First-principles data

According to AM05, CoIrMn₂ (C2/m, #12) (at a pressure of 7.5 GPa) (remark: not the ground state) has a density of states within about 0.2 eV of the Fermi level of 1.476 states/eV per atom, a mean Fermi velocity of 2.827 10⁵ m/s and a largest spin moment on one atom of 0.000 μB. According to WC, Pd₃Fe₂Mn (P4/mmm, #123) (shear strain of +3% between the [001] and [100] directions) has a density of states within about 0.2 eV of the Fermi level of 0.729 states/eV per atom, a spin polarisation near the Fermi level of -60.34 % and a largest spin moment on one atom of 3.815 μB.